Simulation summary

Calculations on CdZrO3 (R3c) (+3% uniaxial strain along [1-100]) with PBEsol yield a computed smallest direct gap of 2.459 eV.